Cu₄SiGeTe₆ (Cm) by HSEsol -> density of states within about 0.4 eV of the Fermi level 0.082 states/eV per atom
La₄AsTe₇ (P4̄m2), neutral interstitial As, 24 atoms/cell by DFT-PBEsol (remark: doubtful: the cell's symmetry or starting geometry may have kept it from a lower structure) -> density of states within about 0.4 eV of the Fermi level 0.356 states/eV per atom
Mn₅Al₈ (R3m), As substitutional on Al (next to 9 Al and 3 Mn), sublattice concentration 1/16 by DFT (LDA) -> density of states within about 0.4 eV of the Fermi level 0.726 states/eV per atom
Ta₃WC₃ (R3m), neutral interstitial O, 28 atoms/cell by hybrid DFT (HSE06) -> density of states within about 0.4 eV of the Fermi level 0.286 states/eV per atom
TiPt₆In (P4/mmm), neutral interstitial N, 32 atoms/cell by DFT-PBEsol -> density of states within about 0.4 eV of the Fermi level 0.484 states/eV per atom
B2 CoFe by r2SCAN+rVV10 -> density of states within about 0.4 eV of the Fermi level 0.418 states/eV per atom, spin polarisation near the Fermi level -36.53 %, largest spin moment on one atom 3.078 μB; vs experiment: ordered moment = 3 μB (CuZn type, for Fe, ordered state)
Pt₅S₅Se₄Te (P3m1) by rVV10 -> density of states within about 0.4 eV of the Fermi level 0.293 states/eV per atom
Nb₃MoAl₂C₂ (P3m1), Ta substitutional on Nb (site 1 of 3), sublattice concentration 1/12 by DFT-PBEsol -> density of states within about 0.4 eV of the Fermi level 0.386 states/eV per atom
TaNbW6 (Cmmm), neutral W vacancy (site 1 of 3), 32-atom cell by hybrid DFT (HSE06) -> density of states within about 0.4 eV of the Fermi level 0.418 states/eV per atom
B2 RuAl (Pm3̄m), As substitutional on Ru, 6.25% As doping by hybrid DFT (HSE06) -> density of states within about 0.4 eV of the Fermi level 0.392 states/eV per atom
Fe₂O₃ (R3̄c), Be substitutional on Fe, 25% Be doping by TM -> density of states within about 0.4 eV of the Fermi level 0.368 states/eV per atom, spin polarisation near the Fermi level -95.34 %, net spin moment of the cell 4 μB, largest spin moment on one atom 1.297 μB
BaPtZn₄ (Pmma), neutral Zn-site vacancy (site 2 of 3), 24 atoms/cell by hybrid DFT (HSE06) -> density of states within about 0.4 eV of the Fermi level 0.402 states/eV per atom
Pd₅ZnSe (P4/mmm) by rev-vdW-DF2 -> density of states within about 0.4 eV of the Fermi level 0.337 states/eV per atom
AlB2-type YB₂ by hybrid DFT (HSE06) -> density of states within about 0.4 eV of the Fermi level 0.242 states/eV per atom
CoPtNi6 (P-6m2) by BEEF-vdW -> density of states within about 0.4 eV of the Fermi level 1.475 states/eV per atom, spin polarisation near the Fermi level -69.42 %, largest spin moment on one atom 1.859 μB
Pd9AgSn2 (P4/mmm), neutral C interstitial, 24-atom cell by DFT (r2SCAN) -> density of states within about 0.4 eV of the Fermi level 0.483 states/eV per atom